First-principles data

Crystal, Case, Method, Remark, Surface reaction barrier starting from the adsorbed state [eV], Transition-state energy referenced to the reactants at infinite separation [eV]
"Ru(0001)-(2×2)-O (0.25 ML, hcp sites)", "reaction MoCl5 → MoCl4* + Cl*, A = 1.01 nm² per cell", optB88-vdW//r2SCAN+rVV10, r2SCAN+rVV10 missed its lab check on barriers, 0.09, -3.49
bare (111) face of rhodium, "reaction MoO2Cl2 → MoOCl2* + O*, A = 0.99 nm² per cell", r2SCAN+rVV10, this method missed its lab check on barriers; r2SCAN+rVV10's magnetism here may be an artefact, 0.67, -1.64